When the reaction Si-O + H2O → Si-OH + H-O of one molecule with one Si-O bond in amorphous phase of TiSi₂O₆ (one 1.66 Å bond selected for a low-lying TS, attacked Si [4 O], leaving O [1 Si, 1 Ti], angle 142° to the bond, at the saddle point) is calculated with r²SCAN+rVV10 (remark: a learned potential made the glass; other bonds change too), the Si(attacked)–O(leaving) distance is 2.44 Å, the r(Si_attacked–O_molecule) is 1.72 Å, the O–H distance (O from the molecule, H the transferred atom) is 1.01 Å and the internuclear distance r from the migrating H to the leaving-group O is 1.97 Å.
When the reaction Si-O + HCl → Si-Cl + H-O of one molecule with one Si-O bond in borophosphosilicate glass with three B and two P to 14 Si (modelled as Si28B6P4O75) (at one 1.61 Å bond picked as typical, with the attacked Si bonded to 4 O, and the leaving O to 2 Si at an angle of 150° to the bond, in the product) is calculated with r²SCAN+rVV10 (remark: the glass is a bond-switching model), the Si(attacked)–O(leaving) distance is 3.37 Å, the r(Si_attacked–Cl_molecule) is 2.02 Å, the Cl–H distance (Cl from the molecule, H the transferred atom) is 2.76 Å and the internuclear distance r from the migrating H to the leaving-group O is 0.96 Å.
When the reaction Si-O + HBr → Si-Br + H-O of one molecule with one Si-O bond in amorphous SiO2 of ordinary density, built by bond switching (at one 1.64 Å bond picked for a low transition state, with the attacked Si bonded to 4 O, and the leaving O to 2 Si at an angle of 113° to the bond, at the transition state) is calculated with r²SCAN+rVV10 (remark: the glass is a bond-switching model; the highest of 2 saddles), the Si(attacked)–O(leaving) distance is 2.21 Å, the r(Si_attacked–Br_molecule) is 2.33 Å, the Br–H distance (Br from the molecule, H the transferred atom) is 2.34 Å and the internuclear distance r from the migrating H to the leaving-group O is 0.97 Å.